When the V3HfC4 (11-20) surface (space group #166) (4.5 Å film) is calculated with GGA-PBEsol, the density of states within about 0.2 eV of the Fermi level is 0.600 states/eV per atom.